First-principles data

Within HSE, a Zn atom (bonded to 3 O at 1.88 Å; 2.6 Å from the defect's centre; 2.7 Å into the amorphous InGaZn4O7 from the interface) at an O vacancy (charge +2; 1.4 Å into the amorphous InGaZn4O7 from the interface) in a stack of amorphous Al2O3 on amorphous InGaZn4O7 (remark: one small model of the interface) is found to have a Zn IAO charge (ground state) of 1.44 e.